Compound & Space group & Case & Method & Remark & Result \\
\hline
ZrRuCoGa & F-43m & neutral Ga vacancy, 32-atom cell & HSE06 & - & electronic DOS in a window of about ±0.4 eV centered on the Fermi energy 0.308 states/eV per atom \\
CuNb2O6(100) slab & P-1, No. 2 & 10.9 Å thick & r2SCAN & not the ground state & total magnetic moment per atom 0.1 μB/atom \\
CaIn3Bi2 & C2/c & - & PBEsol & - & formation energy from the elements -0.3 eV atom⁻¹ \\
HfTeH2 & R3m, No. 160 & - & PBEsol & without LO-TO splitting & highest-frequency Γ mode without LO–TO splitting 1288 cm-1 \\
Mg3Au2Zn4 & C2/m & (010) surface, 8.5 Å film & PET-MAD-S 1.6 (machine-learned potential) & - & surface energy per unit area 1.1 J/m^2 \\
RuAgO3 & Pmmm, No. 47 & neutral O monovacancy (4-fold site), 30-atom simulation cell, with respect to the elemental phases & MACE-MPA-0 (machine-learned potential) & - & E_f 2.1 eV \\
Tl3CO3F & P63/m, No. 176 & Hg replacing Tl, 1/12 substitution & HSE06 & doubtful & total spin magnetic moment of the cell 0.000 μ_B; largest atomic spin magnetic moment 0.000 μ_B \\
WC-type NbN & - & Sc replacing Nb, 1/18 substitution & PET-OMat-S (machine-learned potential) & - & substitution energy -0.9 eV \\
Ba2ScO4 & I4/mmm & (001) surface, 19.8 Å film & MACE-MPA-0 (machine-learned potential) & - & surface energy per unit area 0.4 J/m^2 \\
Sc6PtP2Se3 & P-1, No. 2 & neutral Se monovacancy (site 2 of 2), 36-atom simulation cell, with respect to the elemental phases & PBEsol & - & E_f 4.1 eV \\
NiAu2Sn4(110) slab & C2/m, No. 12 & 7.7 Å thick & r2SCAN & - & mean distance to the closest neighbouring atom 2.570 angstrom; slab thickness d between the centres of the outermost atoms 5.250 angstrom; minimum nearest-neighbour distance 2.480 angstrom \\
V3Mo8(100) slab & C2/m, No. 12 & 4.7 Å thick & PBEsol & - & vacuum work function 4.3 eV \\